First-principles data

crystal & space group & functional & DOS near E$_{F}$ (about ±0.4 eV) [states/eV per atom] & spin polarisation in the vicinity of the Fermi level [%] & largest atomic spin magnetic moment [μ_B] \\
\hline
Cr2NiAu & P4/mmm & MN15-L & 1.022 & -9.92 & 3.641 \\